Simulation summary

Calculations on oxygen vacancy near the a-SiO$_2$/a-InGaZnO$_4$ interface (model 2) (distance to interface 1 = 2.3 Å, in a-InGaZnO$_4$, nearest neighbors 1 × Ga, 1 × In, 1 × Zn) with DFT (r2SCAN) (remark: one site in one model; one charge is only metastable; the glass itself may hold the carrier; the defect moves or rebonds away from this site; includes a wider rearrangement of the stack; not converged with the cell's size; an unsure charge correction; a lower structure may be missing; the same calculation in HSE06 missed its lab check) yield a (+2/0) charge transition level above the a-InGaZnO$_4$ VBM of 2.34 eV.